r²SCAN+rVV10 predicts that a full inhibitor layer of p-toluidine (bound by toluidine → C7H8N* + ½ H2) on TiN (100), bare (grafting density 5.6 molecules/nm², 1.78 nm² simulation cell) has a work function of 3.51 eV. r²SCAN+rVV10 predicts that an inhibitor layer of benzenethiol (bound by PhSH → C6H5S* + ½ H2) on bare ruthenium(0001) (grafting density 0.6 molecules/nm², 1.57 nm² simulation cell) has a work function of 4.55 eV.